Calculated properties

We ran PET-OMat-S (machine-learned potential) on Y<sub>4</sub>InN<sub>5</sub> [R-3m] and found that its min. optical phonon freq. at Γ (imag. as negative) is 75.36 cm-1.